First-principles data

Crystal; Symmetry; Case; Method; Remark; Quadrupole coupling eQVzz/h of ¹⁷O [MHz]; Net spin on the atom (in its Voronoi cell) [electrons]
monoclinic HfO2; P21/c, monoclinic; scandium–zirconium complex (Sc_Hf–Zr_Hf), charge 0, spin 1/2, about C1 symmetry, nucleus: O with 3 Hf at 2.03 to 2.16 Å, 2.76 Å from the atom with the most spin; r2SCAN on HSE06 geometries; -; -1.35; 0.070
monoclinic ZrO2; -; aluminum–nitrogen complex (Al_Zr–N_O), charge -1, spin 1/2, on the O site with 3 Zr at a mean 2.09 Å, about C1 symmetry, nucleus: O with 3 Zr at 2.04 to 2.17 Å, 2.98 Å from the atom with the most spin; r2SCAN on HSE06 geometries; this charge is never the stable one; -0.56; 0.024
corundum (Al2O3); -; zinc–hydrogen complex (Zn_Al–H_i), charge +1, spin 1/2, about C1 symmetry, nucleus: O with 3 Al at 1.89 to 1.98 Å, with the most spin; r2SCAN on HSE06 geometries; -; -9.63; 0.609